formula & method & remark & Φ$_{Bn}$ [eV] & Φ$_{Bp}$ [eV] \\
\hline
TiSi$_2$ (010) (Fddd) on a ZnGeO$_3$ (0001) substrate & r2SCAN+rVV10 with HSE06 band edges & this method failed a lab check: a barrier's change between two metals on one substrate & 0.17 & 4.29 \\